First-principles data

W(110) with a (2×1) array of threefold-coordinated O adatoms at a coverage of 0.5 ML, reaction Hf(NMe2)4 → C8H23HfN4* + H* (by C-H scission, on the surface's metal atoms; Hf(NMe2)4 = tetrakis(dimethylamido)hafnium) at a full inhibitor layer of (dimethylamino)trimethylsilane (bound by SiMe3(NMe2) → SiC3H9* + C2H6N*; 1.2 per nm²), slab cell with a surface area of 1.70 nm² | r2SCAN+rVV10 | reacting C–H bond distance at the saddle point 1.79 Å | reacting H–W bond distance at the saddle point 1.92 Å | reacting C–W bond distance at the saddle point 3.46 Å
Ru(0001) + (2×2)-O_hcp at θ = 1/4, reaction Ru(EtCp)2 → C14H17Ru* + H* (by C-H scission, on the surface's metal atoms; Ru(EtCp)2 = bis(ethylcyclopentadienyl)ruthenium) at a full inhibitor layer of (dimethylamino)trimethylsilane (bound by SiMe3(NMe2) → SiC3H9* + C2H6N*; 1.1 per nm²), slab cell with a surface area of 1.76 nm² | r2SCAN+rVV10 (remark: the inhibitors move aside, over an unknown barrier) | reacting C–H bond distance at the saddle point 1.40 Å | reacting H–Ru bond distance at the saddle point 1.71 Å | reacting C–Ru bond distance at the saddle point 2.13 Å